Within optB88-vdW, SnCdNa2Se4 (space group I-4, no. 82) is found to have a hole effective mass (harmonic mean over directions) of 0.498 m₀.